With HSE06@PBE, we obtain for ZnSiO3 (R32) (+3.6% uniaxial strain along [0001], other dimensions held) a calculated electronic band gap of 4.58 eV.